DFT results

| formula | space group | method | density-of-states mass of conduction electrons [m_e] | effective density of states for electrons at T = 300 K [cm^-3] | energy difference between the first and second conduction bands [eV] | effective mass (holes) [m_e] | density-of-states mass m_d* for holes [m_e] | 300 K effective density of valence-band states N_V [cm^-3] |
|---|---|---|---|---|---|---|---|---|
| Na3Sr3Bi2Sb | P-62m | r2SCAN+rVV10 | 0.13 | 1.2e+18 | 0.39 | 0.39 | 0.59 | 1.1e+19 |